First-principles data

Cd5SeTe4(100) (space group I-4m2) (6.8 Å film) was studied in PBEsol, where its electron affinity χ equals 3.96 eV.
Neutral H at an interstitial site (H_i) in Sc6InN7 (space group R-3) (28-atom cell, from the pure elements) was studied in SevenNet-l3i5 (machine-learned potential), where its E_form equals 1.25 eV.
A substitutional F impurity at the O site (FO) (site 2 of 4) in JBW-type SiO2 (1 in 24) was studied in HSE06 (remark: doubtful: the cell's symmetry or starting geometry may have kept it from a lower structure), where its computed maximum gap around the Fermi energy equals 3.484 eV, its computed gap between the highest occupied and lowest unoccupied levels equals 2.653 eV and its largest local magnetic moment (spin contribution) equals 0.135 μB. Experiment gives undoped SiO2 (quartz, P3121) a band gap of 9.0 eV (approximate).
Within r2SCAN+D3(BJ)-ATM, ZrIn2Ga (space group P4/mmm) is found to have an electronic DOS in a window of about ±0.4 eV centered on the Fermi energy of 0.402 states/eV per atom.
Within rev-vdW-DF2, Ti2PtSiGe (space group Pmc21) is found to have an electronic DOS in a window of about ±0.4 eV centered on the Fermi energy of 0.664 states/eV per atom.
Within PBEsol, Mn2FeGe(110) (space group F-43m) (6.0 Å film) (remark: doubtful) is found to have a mean distance to the closest neighbouring atom of 2.376 Å, a z_max − z_min of the slab's atomic positions of 4.324 Å and a shortest interatomic distance of 2.303 Å.
A substitutional Pb impurity at the vanadium site (Pb_V) in L12 VPd3 (25% Pb) was studied in PBEsol+DMFT (remark: not the ground state), where its largest screened d-shell local moment in the paramagnetic phase equals 1.665 μB and its highest instantaneous on-site magnetic moment of the d electrons equals 2.400 μB.
Within r2SCAN+SOC, Pt2Te(10-10) (space group P63/mmc) (13.5 Å film) (remark: doubtful: it includes the strain energy of another functional's geometry) is found to have an E_surf of 1.41 J m-2.